Simulation summary

[r2SCAN+rVV10] α-cristobalite SiO2(101) with 4.9 single silanols per nm², band of the O-H stretch of weakly hydrogen-bonded OH bonded to Si (the higher in wavenumber of 2 such; 2 modes per cell) at the reacting site before the step O-H* + SiMe3(OEt) → O-SiMe2(OEt)* + CH4, 1.6 nm² cell (remark: such values missed their lab check in r2SCAN+rVV10): harmonic wavenumber (intensity-weighted mean) = 3773 cm-1, harmonic wavenumber with D in place of H = 2748 cm-1